{"compound": "Mo2RhNi intermetallic", "space_group": "Pmmm, no. 47", "method": "r2SCAN meta-GGA", "e-ph coupling constant": 0.444, "mean free path l_e of conduction electrons at 300 K [nm]": 6.411}
{"compound": "Zr4RuCu", "space_group": "Cmmm", "system": "+0.5% biaxial strain in the (100) plane", "method": "HSE06 hybrid DFT", "lowest optical-branch frequency at the BZ center (negative for an imaginary mode) [1/cm]": 107.0}